Computed values

Ni2Co3Ga (space group Cmmm, No. 65); r2SCAN meta-GGA; net moment 1.0 μB/atom
Fe3Ni2 (space group R-3m, No. 166); HSE06 hybrid DFT; net moment 2.2 μB/atom; vs experiment: Fe0.6Ni0.4 (alloy, Fm-3m): saturation moment per atom = 1.82 μB